With ωB97M-V//r²SCAN+rVV10, we obtain for the reaction Mg* + N2H4(g) → Mg(N2H4)* at a top Mg atom (originally bonded to 5 F) on (110) MgF₂ surface (cell area 1.58 nm²) (remark: not checked against measurements) a reaction energy of the ligand's uptake of -2.09 eV.
Calculations on the reaction Y* + F* + HBr(g) → YBr* + HF(g) at a top Y atom (originally bonded to 8 F) on (010) YF₃ surface (cell area 1.66 nm²) with RPBE//r²SCAN+rVV10 (remark: not checked against measurements) yield a reaction energy of the ligand's uptake of 0.33 eV.
Calculations on the reaction Ca(C2H5)* + F* + Zn(C2H5)2(g) → Ca(C2H5)2* + ZnF(C2H5)(g) at a top Ca atom (originally bonded to 7 F) on CaF2(111) (1.52 nm² cell) with RPBE//r²SCAN+rVV10 (remark: not checked against measurements) yield a reaction energy of the ligand's uptake of 2.34 eV.
Calculations on the reaction HfI2* + F* + HI(g) → HfI3* + HF(g) at a top Hf atom (originally bonded to 6 F) on amorphous-state HfOF₂ (cell area 1.39 nm²) with ωB97M-V//r²SCAN+rVV10 (remark: not checked against measurements; a state may be metastable; one site of one small amorphous model) yield a reaction energy of the ligand's uptake of 0.60 eV.
Calculations on the reaction Ga* + TMEDA(g) → Ga(TMEDA)* (TMEDA = tetramethylethylenediamine) at the added Ga atom (originally bonded to 6 F) on GaF₃(011̄2) plus one GaF₃ unit (cell area 2.01 nm²) with ωB97M-V//r²SCAN+rVV10 (remark: not checked against measurements) yield a reaction energy of the ligand's uptake of -3.20 eV.
With ωB97M-V//r²SCAN+rVV10, we obtain for the reaction In(NH2)2* + F* + NH3(g) → In(NH2)3* + HF(g) at a top In atom (originally bonded to 3 O and 3 F) on fluorinated bixbyite In2O3(111), with 3.4 F per nm² (1.78 nm² cell) (remark: not checked against measurements) a reaction energy of the ligand's uptake of 0.86 eV.
Calculations on the reaction Mn* + dmpe(g) → Mn(dmpe)* (dmpe = 1,2-bis(dimethylphosphino)ethane) at a top Mn atom (originally bonded to 5 Cl) on (101̄4) MnCl₂ surface (cell area 1.58 nm²) with r²SCAN+rVV10 (remark: not checked against measurements) yield a reaction energy of the ligand's uptake of -2.07 eV.
Calculations on the reaction Hf(OiPr)* + F* + iPrOH(g) → Hf(OiPr)2* + HF(g) at a top Hf atom (originally bonded to 6 F; already out on the surface, 6.3 Å from its lattice site) on m-HfO₂(1̄11) fluorinated to 18.3 F per nm² (reconstructed surface, 1.31 nm² cell) with rev-vdW-DF2//r²SCAN+rVV10 (remark: not checked against measurements; a state may be metastable; includes a rearrangement of the surface; the surface has many rebuilt forms, and lower ones may exist; the surface is metastable, as it has a lower form) yield a reaction energy of the ligand's uptake of -0.18 eV.